{"formula": "AgPuO4", "sg": "C2/m", "xc": "r2SCAN+U", "unsigned on-site spin magnetic moment (Ag, w/ SOC) [μ_B]": 0.18, "unsigned on-site spin magnetic moment (Pu, w/ SOC) [μ_B]": 1.49, "unsigned on-site spin magnetic moment (O, w/ SOC) [μ_B]": 0.11}